- tetragonal Au2SmZn9 in I4_1/amd: r²SCAN formation energy -0.33 eV/atom
- Hf2CuSi2 in C2/m: r²SCAN formation energy -0.72 eV/atom
- chalcopyrite silver aluminium sulfide: r²SCAN+rVV10 formation energy -0.91 eV/atom
- alpha-antimony(III) telluride, no spin: r²SCAN+rVV10 formation energy -0.13 eV/atom [experiment: Sb2Te3 (rhombohedral, R-3m): formation enthalpy = -56.5 kJ/mol (298 K)]
- tetragonal Au2F8Pb in I-4: r²SCAN formation energy -1.62 eV/atom
- alpha-Bi2Pd in C2/m: r²SCAN formation energy -0.20 eV/atom
- 4Hb-TaSe2 in P63/mmc: optB88-vdW formation energy -0.82 eV/atom
- LaSc17Ir6O36 in P1: r²SCANh formation energy -3.06 eV/atom
- triclinic F48Pb7Rb24Sb in P1: r²SCAN formation energy -2.70 eV/atom
- orthorhombic Ca2Ga2O2Se3 in Pnma: r²SCAN formation energy -1.70 eV/atom
- MgPdAl in Imma: r²SCAN formation energy -0.65 eV/atom
- orthorhombic B3CrMn in Cmcm: r²SCAN formation energy -0.32 eV/atom
- tetragonal GeIn2Te4 in I-4: HSEsol formation energy -0.21 eV/atom
- trigonal Ba2Ni3 in P-3m1: rev-vdW-DF2 formation energy -0.09 eV/atom
- monoclinic O6SrW2 in C2/m: r²SCAN+U formation energy -2.47 eV/atom
- triclinic AsBiCoO5 in P-1: r²SCANh formation energy -1.44 eV/atom
- orthorhombic In2O5Pb in Cmcm: r²SCAN formation energy -1.47 eV/atom
- Si2BAs in R3m: r²SCAN formation energy 0.08 eV/atom
- Sc8ZrN6 in C2/m: r²SCAN formation energy -1.72 eV/atom
- cubic Al12O24PoSeSr8 in P-43m: HSE06 formation energy -3.08 eV/atom
- orthorhombic La3PbTe2 in Immm: r²SCAN formation energy -1.57 eV/atom
- hexagonal Al2C2HfNb3 in P6_3/mmc: r²SCAN formation energy -0.64 eV/atom
- rhombohedral Ba2BrP in R-3m: r²SCAN formation energy -1.85 eV/atom
- tetragonal CsMg4P3 in P4/mmm: r²SCAN+rVV10 formation energy -0.81 eV/atom